| Compound | Case | Functional | Remark | Result |
|---|---|---|---|---|
| HCHO* → HCO* + H* on Cp-precovered Rh(111) (1.9 Cp/nm²) | in-plane cell area 1.57 nm² | rev-vdW-DF2 | this method missed its lab check on clean surfaces' barriers | forward barrier E<sub>a</sub>,fwd, referenced to the adsorbed reactant 0.09 eV; E<sub>a</sub> of the reverse step, with the products adsorbed apart as the reference 0.64 eV |
| hydroxylated wurtzite ZnO(0001) with 5.6 bridging OH/nm² | reaction O-H* + SnBr4 → O-SnBr3* + HBr (first ligand exchange), A = 1.08 nm² per surface cell | ωB97M-V//r²SCAN+rVV10 | r2SCAN+rVV10 missed its lab check on barriers; a higher saddle may lie on the way; the path ends above the lowest product, and the step's own rise may be far lower; the polar slab has an unscreened field; the saddle covers only a later part of the step; the saddle may be that of another motion | energetic span δE, max(E<sub>j</sub> − E<sub>i</sub>) with state j after state i, desorption included 2.74 eV |